formula & space group & system & method & remark & result \\
\hline
TiCo3Al2 & Pmma & - & MACE-MPA-0 (machine-learned potential) & - & shear modulus (Hill average) 91.49 GPa; Young's modulus (Hill average) 235.5 GPa \\
(110)-oriented chromium tetraboride surface & Immm & 7.3 Å film & DFT (PBEsol) & doubtful & work function 5.3 eV \\